Simulation summary

| Formula | System | Functional | Remark | O K-edge NEXAFS onset shift referenced to the same atom without the defect [eV] | O K-edge NEXAFS centroid shift referenced to the same atom without the defect [eV] |
|---|---|---|---|---|---|
| amorphous 2:3:1 indium-gallium-zinc oxide | O atom (of a hydroxyl; neighbours Ga at 1.91 Å (which has 4 O), Ga at 1.98 Å (5 O), In at 2.50 Å (6 O); H at 0.983 Å; 0.98 Å from the defect) at interstitial H (charge +1; as a hydroxyl; nearest metals Ga at 2.4 Å, Ga at 2.5 Å, Ga at 2.8 Å, Ga at 2.8 Å and In at 3.2 Å) | LAK with a full core hole on r2SCAN geometries | such values missed their lab check; a learned potential made the glass | 2.56 | 1.13 |
| amorphous In-Ga-Zn oxide (In:Ga:Zn = 1:3:6) | O atom (neighbours Zn at 1.88 Å (which has 3 O), Ga at 1.94 Å (4 O), Zn at 2.04 Å (4 O), Zn at 2.22 Å (4 O); 2.75 Å from the defect) at an O vacancy (charge +2; the missing O was bonded to 4 Zn; nearest metals Zn at 2.1 Å, Zn at 2.6 Å, Zn at 2.8 Å, Zn at 2.9 Å and Ga at 3.5 Å) | r2SCAN with a full core hole | such values missed their lab check; a learned potential made the glass | 0.02 | -0.22 |
| amorphous 4:1:1 indium-gallium-zinc oxide | O atom (neighbours Ga at 1.89 Å (which has 4 O), Ga at 1.89 Å (4 O), In at 2.27 Å (5 O), In at 2.28 Å (6 O); 2.49 Å from the defect) at an O vacancy (charge +2; the missing O was bonded to 3 In and 1 Ga; nearest metals Ga at 2.3 Å, In at 2.6 Å, In at 2.6 Å, In at 2.6 Å and Zn at 2.7 Å) | r2SCAN with a full core hole | such values missed their lab check; a learned potential made the glass | -0.37 | -0.19 |
| amorphous indium-zinc oxide (1:5 In:Zn) | O atom (neighbours Zn at 1.90 Å (which has 4 O), Zn at 1.92 Å (4 O), Zn at 2.00 Å (3 O), Zn at 2.00 Å (4 O); 2.61 Å from the defect) at an O vacancy (charge 0; the missing O was bonded to 4 Zn; nearest metals Zn at 1.6 Å, Zn at 1.7 Å, Zn at 1.8 Å, Zn at 2.5 Å and In at 3.0 Å) | r2SCAN with half a core hole | such values missed their lab check; a learned potential made the glass; it may ionize in a larger cell | 0.00 | -0.24 |
| amorphous gallium-zinc oxide (1:1 Ga:Zn) | O atom (neighbours Ga at 1.85 Å (which has 4 O), Ga at 1.86 Å (4 O), Zn at 2.10 Å (3 O); 3.36 Å from the defect) at an O vacancy (charge 0; the missing O was bonded to 2 Ga and 1 Zn; nearest metals Ga at 1.6 Å, Zn at 1.7 Å, Ga at 2.8 Å, Zn at 3.0 Å and Ga at 3.2 Å) | r2SCAN with a full core hole | such values missed their lab check; a learned potential made the glass | -0.30 | -0.02 |
| amorphous In-Zn oxide (In:Zn = 2:1) | O atom (of a hydroxyl; neighbours In at 2.25 Å (which has 5 O), In at 2.29 Å (6 O), In at 2.32 Å (6 O); H at 0.971 Å; 0.97 Å from the defect) at interstitial H (charge +1; as a hydroxyl; nearest metals Zn at 2.4 Å, In at 2.6 Å, Zn at 2.8 Å, In at 2.9 Å and In at 2.9 Å) | LAK with a full core hole on r2SCAN geometries | such values missed their lab check; a learned potential made the glass | 2.27 | 1.22 |
| amorphous In-Ga-Zn oxide (In:Ga:Zn = 2:2:1) | O atom (of a hydroxyl; neighbours Ga at 1.88 Å (which has 4 O), Ga at 1.96 Å (4 O); H at 0.991 Å; 0.99 Å from the defect) at interstitial H (charge +1; as a hydroxyl; nearest metals Ga at 2.4 Å, Ga at 2.4 Å, In at 2.9 Å, In at 3.1 Å and Ga at 3.1 Å) | r2SCAN with a full core hole | such values missed their lab check; a learned potential made the glass | 2.11 | 0.92 |
| amorphous In-Ga-Zn oxide (In:Ga:Zn = 5:1:3) | O atom (of a hydroxyl; neighbours Zn at 2.10 Å (which has 5 O), In at 2.16 Å (6 O), In at 2.23 Å (5 O); H at 0.977 Å; 0.98 Å from the defect) at interstitial H (charge +1; as a hydroxyl; nearest metals Zn at 2.4 Å, Zn at 2.5 Å, Zn at 2.5 Å, In at 2.6 Å and In at 2.7 Å) | LAK with a full core hole on r2SCAN geometries | such values missed their lab check; a learned potential made the glass; the structure isn't a minimum in HSE06; includes a lasting rearrangement of the glass | 1.93 | 0.87 |